Relaxed structures from a DFT study of interstitial Li at the In core of the 90° Shockley partial in InP (F-43m)

They can include metastable forms and reference structures, such as a clean host or a free molecule. Learned potentials proposed many of the starting structures, and made any amorphous part.

The defect in the dipole's cell (In288LiP288, charge +3), relaxed in r2SCAN:
577
Lattice="20.4103 -20.5032 0.021 22.9027 20.5032 -0.0398 0 0 16.707" pbc="T T T"
P 11.417 -10.673 0.02
P 21.138 -7.263 0.005
P 28.303 -7.258 0.002
In 8.949 -6.403 0.013
In 23.546 -6.397 0.002
In 30.702 -6.421 0.025
P 30.781 -3.859 0.011
P 37.694 -3.923 -0.003
P 8.858 -3.834 0.01
P 23.695 -3.837 -0.001
In 18.938 -2.99 -0.002
In 26.102 -2.958 -0.008
P 3.588 -0.442 0.013
P 36.88 2.937 -0.012
P 22.069 2.99 -0.007
In 17.418 3.922 0.001
In 24.492 3.866 -0.011
P 24.599 6.42 -0.005
P 31.883 6.357 0.037
P 17.451 6.457 0.009
In 34.306 7.244 -0.009
In 12.674 7.294 -0.015
In 19.849 7.294 -0.002
In 27.021 7.262 -0.001
P 12.654 9.821 -0.008
P 19.846 9.841 0.005
P 27.052 9.824 -0.008
In 15.053 10.649 0.036
In 22.244 10.698 -0.01
In 29.471 10.671 0.004
P 29.438 13.24 -0.019
P 22.186 13.255 -0.018
In 17.396 14.035 -0.004
In 24.59 14.103 -0.025
In 8.189 0.496 0.056
In 31.867 3.778 0.112
P 15.008 13.19 0.091
In 14.585 0.606 0.205
In 33.185 -3.082 0.289
P 33.932 -0.612 0.9
In 12.1 0.588 1.486
P 36.006 -0.626 1.737
In 12.674 -6.32 2.045
P 12.765 -3.723 1.96
P 30.047 -0.496 2.007
In 25.387 0.446 1.992
In 40.856 0.451 2.019
P 11.45 3.066 2.043
In 6.72 3.929 2.047
In 13.842 4.005 2.021
In 9.048 7.326 2.042
In 23.225 17.511 2.04
P 22.861 20.061 2.01
P 17.628 -17.505 2.08
In 20.034 -16.645 2.081
P 19.913 -14.093 2.086
P 27.078 -14.04 2.07
In 15.028 -13.268 2.094
In 22.313 -13.235 2.084
P 15.036 -10.685 2.092
P 22.286 -10.682 2.086
P 29.447 -10.65 2.083
In 31.861 -9.877 2.095
In 10.214 -9.779 2.114
In 17.463 -9.827 2.094
In 24.681 -9.814 2.088
P 17.517 -7.258 2.1
P 24.72 -7.262 2.088
P 31.845 -7.346 2.097
P 10.232 -7.185 2.101
In 19.945 -6.407 2.094
In 27.118 -6.414 2.086
P 27.225 -3.859 2.078
P 5.224 -3.825 2.1
P 20.098 -3.844 2.1
In 36.514 -3.137 2.101
In 15.303 -2.96 2.06
In 22.527 -2.968 2.083
In 29.622 -3.034 2.095
In 7.64 -2.937 2.128
P 15.939 -0.466 2.094
P 22.94 -0.427 2.057
In 4.768 0.439 2.113
In 18.315 0.429 2.107
P 4.382 2.98 2.061
P 18.514 2.985 2.091
P 25.708 2.992 2.064
In 35.544 3.718 2.076
In 28.165 3.823 2.072
In 20.916 3.862 2.09
P 35.508 6.316 2.065
P 21.009 6.415 2.089
P 28.242 6.39 2.08
P 13.856 6.514 2.092
In 30.676 7.232 2.13
In 16.272 7.293 2.097
In 23.413 7.283 2.086
P 16.253 9.828 2.12
P 23.438 9.841 2.082
P 30.705 9.816 2.092
In 18.647 10.676 2.095
In 25.849 10.693 2.08
P 18.589 13.224 2.094
P 25.811 13.257 2.068
In 20.975 14.091 2.074
In 28.225 14.112 2.074
P 20.841 16.646 2.052
In 34.227 -6.527 2.226
P 7.226 -0.388 2.212
P 33.034 2.884 2.249
P 34.165 -3.992 2.411
In 32.351 0.417 2.65
P 12.373 -0.393 3.898
P 39.568 -0.436 4.036
In 28.826 0.429 4.04
In 37.084 0.429 3.982
In 11.629 -2.9 4.104
P 3.524 -0.456 4.14
P 26.438 -0.438 4.134
In 1.119 0.436 4.13
Li 12.533 2.164 4.097
P 14.928 2.958 4.133
P 36.852 2.972 4.144
P 7.855 3.096 4.137
In 39.288 3.842 4.122
In 10.192 4.018 4.133
P 10.253 6.529 4.129
P 24.432 16.643 4.133
In 19.637 17.528 4.127
P 21.221 -17.518 4.172
In 23.609 -16.649 4.175
P 16.276 -14.101 4.176
P 23.502 -14.1 4.175
In 18.694 -13.245 4.173
In 25.885 -13.229 4.175
P 11.422 -10.686 4.191
P 18.677 -10.685 4.177
P 25.851 -10.686 4.177
In 13.834 -9.779 4.174
In 21.089 -9.829 4.176
In 28.242 -9.848 4.175
P 21.139 -7.27 4.178
P 28.247 -7.315 4.179
P 13.864 -7.188 4.161
In 30.66 -6.581 4.191
In 16.316 -6.378 4.186
In 23.544 -6.401 4.176
In 9.027 -6.256 4.188
P 30.64 -4.061 4.168
P 37.704 -3.899 4.202
P 16.437 -3.808 4.2
P 23.684 -3.846 4.172
P 9.061 -3.632 4.189
In 3.927 -3.001 4.173
In 18.91 -2.973 4.186
In 26.091 -2.984 4.165
P 19.365 -0.438 4.243
In 14.841 0.327 4.211
In 21.802 0.438 4.181
P 29.356 2.947 4.183
P 22.091 2.988 4.171
In 17.347 3.85 4.171
In 24.512 3.858 4.157
P 31.879 6.348 4.24
P 17.409 6.399 4.186
P 24.617 6.419 4.166
In 34.309 7.227 4.16
In 12.661 7.315 4.179
In 19.815 7.256 4.177
In 27.038 7.277 4.165
P 12.644 9.844 4.18
P 19.828 9.808 4.179
P 27.08 9.847 4.162
In 15.056 10.63 4.216
In 22.226 10.677 4.171
In 29.502 10.721 4.172
P 22.172 13.233 4.161
P 29.509 13.308 4.154
In 17.396 14.051 4.188
In 24.572 14.086 4.153
In 8.323 0.58 4.342
In 31.85 3.769 4.332
P 15.027 13.164 4.267
In 32.925 -3.117 4.49
P 32.25 -0.631 5.128
In 10.758 0.517 5.701
P 30.171 -0.629 5.95
P 36.126 -0.498 6.13
In 40.802 0.435 6.132
P 5.193 -3.861 6.248
In 29.582 -3.122 6.242
In 7.594 -2.942 6.247
P 4.369 2.985 6.247
P 11.424 3.024 6.161
In 6.725 3.907 6.247
In 28.13 3.852 6.245
P 13.84 6.433 6.246
In 9.047 7.317 6.229
In 25.844 10.673 6.25
P 25.798 13.235 6.238
In 20.969 14.092 6.245
In 28.21 14.084 6.233
P 20.827 16.65 6.22
In 23.212 17.515 6.216
P 22.831 20.065 6.165
P 17.597 -17.516 6.256
In 20.009 -16.656 6.258
P 19.9 -14.101 6.266
P 27.078 -14.056 6.271
In 15.07 -13.222 6.267
In 22.302 -13.243 6.265
P 15.052 -10.653 6.261
P 22.276 -10.688 6.268
P 29.448 -10.654 6.265
In 31.854 -9.857 6.292
In 10.216 -9.784 6.276
In 17.479 -9.817 6.264
In 24.672 -9.823 6.266
P 17.529 -7.255 6.263
P 24.706 -7.273 6.268
P 31.845 -7.325 6.302
P 10.232 -7.19 6.269
In 19.954 -6.407 6.267
In 27.107 -6.444 6.273
In 12.667 -6.311 6.266
P 27.189 -3.893 6.266
P 20.104 -3.849 6.266
P 12.739 -3.711 6.279
In 22.531 -2.976 6.264
In 36.507 -3.044 6.274
In 15.257 -2.944 6.316
P 6.957 -0.449 6.257
P 22.941 -0.437 6.276
In 4.592 0.431 6.259
In 18.157 0.43 6.328
In 25.354 0.46 6.253
P 18.487 2.976 6.264
P 25.688 3.002 6.258
In 20.902 3.846 6.253
In 35.639 3.842 6.275
In 13.847 3.898 6.269
P 21.001 6.402 6.262
P 28.232 6.412 6.262
P 35.558 6.403 6.25
In 16.245 7.263 6.279
In 23.409 7.266 6.253
In 30.663 7.257 6.304
P 16.242 9.804 6.301
P 23.432 9.825 6.255
P 30.7 9.832 6.266
In 18.639 10.654 6.267
P 18.59 13.201 6.266
In 34.238 -6.518 6.37
P 33.22 2.941 6.429
P 34.191 -3.978 6.486
P 15.696 -0.407 6.456
In 33.845 0.466 6.819
P 10.526 -0.466 8.063
In 29.128 0.437 8.192
In 37.359 0.404 8.166
P 21.213 -17.52 8.349
In 23.599 -16.646 8.349
In 25.886 -13.196 8.348
P 13.886 -7.219 8.338
P 8.847 -3.839 8.339
In 3.944 -3.01 8.339
In 26.102 -2.958 8.348
In 11.264 -2.94 8.274
P 39.748 -0.453 8.273
P 26.639 -0.432 8.265
In 1.06 0.428 8.327
In 8.148 0.429 8.298
In 21.76 0.44 8.349
P 36.878 2.936 8.343
P 7.941 2.992 8.296
P 22.065 2.987 8.35
P 29.391 2.976 8.311
In 10.279 3.942 8.264
In 24.489 3.863 8.344
In 39.289 3.854 8.32
P 24.596 6.417 8.349
P 10.26 6.468 8.294
In 34.307 7.243 8.342
In 12.664 7.279 8.332
P 12.65 9.809 8.341
P 27.049 9.819 8.345
In 22.236 10.689 8.343
P 22.175 13.245 8.335
P 29.434 13.231 8.33
In 17.393 14.032 8.35
In 24.577 14.09 8.325
P 24.44 16.648 8.306
In 19.636 17.495 8.318
P 16.279 -14.091 8.359
P 23.508 -14.094 8.354
In 18.696 -13.237 8.358
P 11.417 -10.673 8.37
P 18.674 -10.677 8.358
P 25.874 -10.653 8.355
In 13.838 -9.799 8.355
In 21.087 -9.822 8.357
In 28.275 -9.812 8.359
P 21.137 -7.263 8.36
P 28.304 -7.262 8.362
In 8.944 -6.402 8.356
In 16.334 -6.409 8.359
In 23.546 -6.397 8.358
In 30.702 -6.423 8.38
P 16.483 -3.852 8.365
P 30.782 -3.86 8.364
P 37.692 -3.926 8.351
P 23.694 -3.837 8.355
In 18.933 -2.993 8.363
P 3.479 -0.47 8.352
P 19.344 -0.454 8.385
P 15.015 3.093 8.352
In 17.396 3.909 8.356
P 17.442 6.446 8.364
P 31.883 6.357 8.389
In 19.84 7.285 8.352
In 27.019 7.257 8.352
P 19.839 9.832 8.358
In 15.048 10.642 8.389
In 29.469 10.665 8.356
P 15.006 13.185 8.443
In 31.868 3.778 8.464
In 33.185 -3.082 8.642
In 14.565 0.583 8.562
P 33.934 -0.612 9.253
In 12.04 0.648 9.758
P 36.007 -0.628 10.093
P 12.732 -3.698 10.314
In 25.388 0.446 10.349
P 11.457 3.075 10.324
In 6.751 3.909 10.347
P 17.624 -17.507 10.438
In 20.029 -16.645 10.442
P 19.911 -14.094 10.443
P 27.09 -14.061 10.424
In 15.026 -13.268 10.448
In 22.31 -13.234 10.441
P 15.034 -10.686 10.445
P 22.285 -10.682 10.442
P 29.454 -10.687 10.438
In 31.859 -9.885 10.445
In 17.462 -9.83 10.449
In 24.68 -9.816 10.443
P 31.844 -7.354 10.449
P 24.721 -7.265 10.443
P 10.23 -7.191 10.443
In 27.119 -6.417 10.443
In 12.664 -6.299 10.398
P 5.196 -3.851 10.444
P 27.227 -3.862 10.433
In 15.272 -2.954 10.427
In 22.526 -2.97 10.439
In 29.623 -3.036 10.448
P 7.112 -0.474 10.427
P 30.051 -0.497 10.359
P 22.944 -0.43 10.422
In 4.652 0.43 10.406
In 40.844 0.448 10.389
P 4.398 2.982 10.411
P 18.498 2.98 10.447
P 25.707 2.991 10.418
In 35.543 3.718 10.43
In 28.164 3.822 10.426
In 20.902 3.854 10.444
In 13.821 3.985 10.399
P 35.507 6.316 10.418
P 21.001 6.408 10.443
P 28.241 6.388 10.434
P 13.85 6.502 10.436
In 9.072 7.281 10.393
In 23.405 7.275 10.439
P 23.43 9.833 10.435
P 30.704 9.813 10.445
In 18.643 10.671 10.449
In 25.841 10.681 10.432
P 18.585 13.22 10.448
P 25.797 13.243 10.419
In 20.971 14.087 10.428
In 28.21 14.087 10.42
P 20.836 16.642 10.407
In 23.22 17.507 10.395
P 22.845 20.056 10.394
In 10.214 -9.784 10.463
P 17.518 -7.263 10.458
In 19.945 -6.41 10.45
P 20.099 -3.849 10.459
In 36.514 -3.14 10.455
In 7.625 -3.024 10.463
P 15.841 -0.451 10.519
In 18.241 0.429 10.493
In 30.676 7.229 10.483
In 16.262 7.286 10.452
P 16.249 9.822 10.472
In 34.225 -6.531 10.578
P 33.034 2.884 10.602
P 34.165 -3.996 10.764
In 32.353 0.417 11.003
P 12.056 -0.352 12.265
In 37.081 0.429 12.341
P 39.564 -0.438 12.405
In 28.831 0.429 12.392
In 10.357 3.923 12.436
P 21.236 -17.519 12.526
In 23.623 -16.648 12.524
P 16.274 -14.102 12.53
P 23.507 -14.102 12.529
In 18.692 -13.247 12.529
In 25.891 -13.235 12.521
P 11.42 -10.687 12.544
P 18.676 -10.689 12.531
P 25.856 -10.693 12.528
In 28.251 -9.864 12.525
In 13.831 -9.778 12.524
In 21.087 -9.831 12.53
P 21.141 -7.274 12.532
P 28.25 -7.328 12.531
P 13.861 -7.187 12.506
In 30.66 -6.584 12.543
In 16.314 -6.378 12.541
In 23.545 -6.403 12.528
In 9.02 -6.3 12.535
P 30.64 -4.065 12.521
P 23.688 -3.849 12.524
P 9.046 -3.68 12.524
In 3.933 -3.01 12.525
In 18.904 -2.974 12.539
In 26.093 -2.984 12.518
In 11.588 -2.896 12.465
P 3.552 -0.457 12.517
P 26.445 -0.439 12.486
In 1.131 0.435 12.501
In 14.602 0.428 12.549
In 21.786 0.436 12.535
In 7.814 0.669 12.507
P 29.356 2.947 12.537
P 14.905 2.987 12.481
P 22.085 2.985 12.522
P 36.85 2.971 12.499
P 7.934 3.146 12.493
In 17.319 3.84 12.524
In 39.286 3.841 12.479
In 24.507 3.855 12.51
P 17.407 6.395 12.538
P 24.613 6.416 12.519
P 10.267 6.455 12.487
In 34.308 7.227 12.514
In 12.659 7.309 12.523
In 19.81 7.255 12.529
In 27.034 7.272 12.519
P 12.64 9.837 12.531
P 19.828 9.808 12.532
P 27.074 9.842 12.516
In 22.225 10.676 12.524
In 29.496 10.709 12.525
P 22.173 13.234 12.515
P 29.496 13.295 12.505
In 17.394 14.048 12.542
In 24.573 14.085 12.506
P 24.436 16.644 12.488
In 19.637 17.527 12.484
P 37.703 -3.901 12.557
P 16.431 -3.81 12.552
P 19.345 -0.439 12.598
P 31.878 6.348 12.595
In 15.054 10.626 12.567
P 15.025 13.16 12.62
In 31.85 3.769 12.685
In 32.925 -3.12 12.844
P 32.251 -0.633 13.481
P 30.173 -0.63 14.304
P 36.121 -0.5 14.486
In 40.815 0.436 14.492
In 11.378 0.638 14.453
P 22.852 20.069 14.535
P 17.604 -17.515 14.608
In 20.017 -16.657 14.611
P 19.902 -14.102 14.619
P 27.092 -14.048 14.62
In 15.068 -13.223 14.619
In 22.303 -13.244 14.618
P 15.05 -10.654 14.61
P 22.277 -10.69 14.621
P 29.456 -10.674 14.616
In 31.857 -9.859 14.645
In 10.215 -9.789 14.632
In 17.478 -9.821 14.617
In 24.672 -9.824 14.614
P 17.532 -7.26 14.612
P 24.707 -7.274 14.619
P 10.229 -7.196 14.627
In 19.956 -6.409 14.618
In 27.108 -6.445 14.62
In 12.668 -6.325 14.614
P 20.108 -3.853 14.613
P 27.19 -3.894 14.618
P 5.211 -3.844 14.607
P 12.736 -3.723 14.616
In 29.583 -3.123 14.594
In 7.637 -3.005 14.591
In 22.533 -2.978 14.614
In 36.506 -3.045 14.628
P 7.143 -0.446 14.631
P 22.95 -0.44 14.616
In 4.677 0.436 14.609
In 25.359 0.461 14.601
P 4.406 2.986 14.592
P 18.485 2.978 14.611
P 25.688 3.003 14.61
P 11.464 3.129 14.592
In 20.9 3.846 14.604
In 35.637 3.843 14.629
In 6.753 3.924 14.629
In 13.895 3.931 14.595
In 28.129 3.852 14.598
P 21.002 6.404 14.614
P 28.231 6.412 14.615
P 35.556 6.403 14.605
P 13.847 6.461 14.603
In 9.074 7.293 14.579
In 16.255 7.276 14.628
In 23.409 7.269 14.606
P 23.435 9.829 14.609
P 30.699 9.831 14.621
In 18.645 10.661 14.62
In 25.847 10.679 14.604
P 18.595 13.207 14.62
P 25.805 13.244 14.593
In 20.974 14.097 14.6
In 28.219 14.091 14.589
P 20.836 16.655 14.575
In 23.222 17.519 14.574
P 31.845 -7.326 14.655
In 34.238 -6.52 14.723
In 15.249 -2.925 14.656
P 15.607 -0.372 14.747
In 18.1 0.438 14.657
In 30.663 7.256 14.659
P 16.247 9.814 14.655
P 34.19 -3.98 14.84
P 33.219 2.941 14.783
In 33.842 0.466 15.174
P 10.538 -0.507 16.521
In 29.128 0.437 16.545
In 37.358 0.406 16.517
In 11.295 -3.008 16.635
P 39.746 -0.453 16.623
P 26.639 -0.431 16.616
P 21.228 -17.521 16.695
In 23.613 -16.65 16.702
P 16.279 -14.09 16.711
P 23.513 -14.096 16.702
In 18.697 -13.237 16.71
In 25.886 -13.189 16.699
P 18.675 -10.677 16.711
P 25.875 -10.647 16.702
In 13.84 -9.805 16.706
In 21.087 -9.822 16.709
In 28.275 -9.806 16.698
P 13.89 -7.226 16.686
In 16.336 -6.409 16.702
P 16.488 -3.849 16.693
In 3.968 -2.994 16.708
P 19.354 -0.451 16.686
In 1.133 0.431 16.674
In 21.767 0.443 16.679
P 7.945 3.035 16.694
P 29.391 2.976 16.665
P 15.036 3.112 16.694
In 39.291 3.855 16.671
In 10.284 3.974 16.685
P 10.267 6.492 16.678
P 24.462 16.663 16.66
In 19.639 17.496 16.67
